We ran MACE-MPA-0 (machine-learned potential) on Y2GeSiO7 (Cm) ((001)-plane biaxial strain: -1%) and found that its strain energy per atom is 1.559 meV per atom and its mean biaxial stress (tension positive) is -1.769 GPa.
We ran PET-OMat-S (machine-learned potential) on In2GaPSb2 (Imm2) (under +3.6% shear between [100] and [001]) and found that its strain energy per atom is 4.091 meV per atom and its shear stress is 1.186 GPa.
We ran PET-MAD-S 1.6 (machine-learned potential) on a freestanding sheet of ordered ReSe1.5S0.5 (isotropic in-plane strain of +0.75%) and found that its strain energy per atom is 1.626 meV per atom and its mean in-plane 2D stress (positive = tensile) is 1.079 N/m.
We ran PET-MAD-S 1.6 (machine-learned potential) on IrRh (Pmmm) (uniaxial [001] strain of -1%) and found that its strain energy per atom is 2.052 meV per atom and its stress along the uniaxial loading direction (positive for tension) is -4.720 GPa.